* surface step NbF5* + SiCl3* → NbF4* + SiCl3F* on the silicon-terminated (10-12) face of NbSi2: rev-vdW-DF2 (remark: further bonds break past the saddle) length of the breaking Nb-F bond in the transition state 2.06 angstrom, length of the forming F-Si bond in the transition state 2.06 angstrom, abs(ν_imag) at the TS, rigid slab 191 1/cm, net charge on the adsorbate at the saddle point (Bader partitioning) -0.93 e, ΔZPE‡ (forward) 0.01 eV